First-principles data

With r2SCAN ΔSCF, we obtain for an O atom (of a hydroxyl; neighbours Zn at 2.12 Å (which has 4 O), In at 2.17 Å (5 O), In at 2.21 Å (6 O); H at 0.986 Å; 0.99 Å from the defect) at interstitial H (charge +1; as a hydroxyl; nearest metals In at 2.5 Å, Zn at 2.6 Å, In at 2.6 Å, Zn at 2.7 Å and Ga at 2.9 Å) in low-density amorphous InGaZnO₄ (5.53 g/cm³) (remark: a learned potential made the glass; includes a lasting rearrangement of the glass; without the cell's charged background, about 0.2 eV higher per unit of positive charge) an O 1s core-level shift (CLS) from the mean O binding energy in the pristine film of 1.43 eV.